Computed values

indium gallium zinc oxide InGaZnO4 [#10], Zn–Sn complex (Zn_Ga–Sn_Ga), Ga and Zn ordered in rows, charge +1, spin 1/2, about C1 symmetry, nucleus: Zn with 4 O at 1.95 to 2.11 Å, part of the defect, 2.11 Å from the atom with the most spin by r2SCAN on HSE06 geometries -> quadrupole coupling eQVzz/h of ⁶⁷Zn 18.3 MHz, net spin on the atom (in its Voronoi cell) 0.002 electrons
wurtzite GaN [#186], Zn–As complex (Zn_Ga–As_N), charge 0, spin 1/2, about Cs symmetry, nucleus: Zn with 3 N at 1.96 Å and 1 As at 2.37 Å, part of the defect, 2.37 Å from the atom with the most spin by DFT-HSE06 -> quadrupole coupling eQVzz/h of ⁶⁷Zn 52.8 MHz, field-gradient asymmetry η 0.00, net spin on the atom (in its Voronoi cell) 0.101 electrons, net s spin on the atom (in its PAW sphere) -0.007 electrons, net p spin on the atom (in its PAW sphere) 0.038 electrons, net d spin on the atom (in its PAW sphere) 0.040 electrons
bixbyite In2O3 [#206], Zn–Hf complex (Zn_In–Hf_In), charge +1, spin 1/2, on the In site with 6 O at a mean 2.19 Å and the In site with 6 O at a mean 2.19 Å, about C1 symmetry, nucleus: Zn with 6 O at 2.06 to 2.31 Å, part of the defect, 2.08 Å from the atom with the most spin by DD-PBE0 on HSE06 geometries (remark: a lower, rearranged state exists) -> quadrupole coupling eQVzz/h of ⁶⁷Zn 9.33 MHz, net spin on the atom (in its Voronoi cell) 0.013 electrons
rutile SnO2 [P42/mnm], Zn on Sn's site next to Zn on Sn's site, charge -3, spin 1/2, about Cs symmetry, nucleus: Zn with 6 O at 2.05 to 2.21 Å, part of the defect, 2.21 Å from the atom with the most spin by DD-PBE0 on HSE06 geometries -> quadrupole coupling eQVzz/h of ⁶⁷Zn 8.67 MHz, net spin on the atom (in its Voronoi cell) -0.002 electrons
wurtzite ZnO [P63mc], Ag on Zn's site next to Na on Zn's site, charge 0, spin 1, about Cs symmetry, nucleus: Zn with 4 O at 1.95 to 1.96 Å, 3.35 Å from the atom with the most spin, mean of 2 alike by r2SCAN on HSE06 geometries (remark: the sign means little, as η is near 1) -> quadrupole coupling eQVzz/h of ⁶⁷Zn 5.72 MHz
c-Si, Ni–Zn complex (Ni_i–Zn_Si), charge 0, spin 1, about C3v symmetry, nucleus: Zn with 4 Si at 2.26 to 2.52 Å and 1 Ni at 2.30 Å, part of the defect, 2.3 Å from the atom with the most spin by DFT-HSE06 (remark: the ground state is unsure) -> quadrupole coupling eQVzz/h of ⁶⁷Zn -45.6 MHz, field-gradient asymmetry η 0.00, net spin on the atom (in its Voronoi cell) 0.164 electrons, net p spin on the atom (in its PAW sphere) 0.072 electrons, net d spin on the atom (in its PAW sphere) -0.001 electrons
anatase TiO2, Zn at the Ti position, charge -1, spin 1/2, about C2v symmetry, nucleus: Zn with 6 O at 2.01 to 2.21 Å, part of the defect, 2.21 Å from the atom with the most spin by PBEsol on HSE06 geometries (remark: this charge is never the stable one) -> quadrupole coupling eQVzz/h of ⁶⁷Zn 9.53 MHz, net spin on the atom (in its Voronoi cell) 0.004 electrons
beta-Ga2O3 [C2/m], S on O's site next to Zn on Ga's site, charge 0, spin 1/2, on the Ga site with 4 O at a mean 1.84 Å and the O site with 3 Ga at a mean 1.91 Å, about Cs symmetry, nucleus: Zn with 3 O at 1.87 to 1.89 Å and 1 S at 2.31 Å, part of the defect, 2.31 Å from the atom with the most spin by DD-PBE0 on HSE06 geometries (remark: this charge is never the stable one) -> quadrupole coupling eQVzz/h of ⁶⁷Zn 42.9 MHz, net spin on the atom (in its Voronoi cell) 0.021 electrons